DFT results

α-Al2O3 (0001) (hydroxylated, bridging OH: 15.3 nm⁻²), Al atom (bonded to 3 O and Al of the surface) of the adsorbed product of the step O-H* + (O)2AlCl* → (O)3Al* + HCl (earlier: AlCl3 monomer binds at O-H and loses Cl as HCl, then the grafted group loses Cl as HCl to another O-H), adsorbate coverage of 0.73 per nm²
functional: r2SCAN ΔSCF on r2SCAN+rVV10 geometries
remark: not checked against measurements; the product may have lower forms
ΔBE(Al 2p3/2) vs. gas-phase AlCl3 (reference Al bonded to 3 Cl): -5.21 eV
Al 2p3/2 CLS in the initial-state approximation, relative to Al bonded to 3 Cl in an isolated AlCl3 molecule: -4.32 eV
Al 2p3/2 final-state shift (screening part only) vs. Al bonded to 3 Cl in AlCl3(g): -0.89 eV